Calculated properties

## strontium hafnium selenide (SrHfSe₃) (P4mm)
SevenNet-l3i5+D3(BJ) (machine-learned potential) results
volume: 28 Å³/atom

## Cu2SSe (P-6m2)
DFT (PBE) results
lowest optical phonon at the zone centre (negative if imaginary): 82.51 cm⁻¹